DFT results

- GaInCs$_2$TeS$_3$ (C2/c), ion: Cs, by: vacancy, directions: 1: a search for hops corrected in HSE06 (with a learned potential, which alone relaxed some or all structures) E$_m$(V_Cs) along the lowest-barrier path (HSE06) 0.42 eV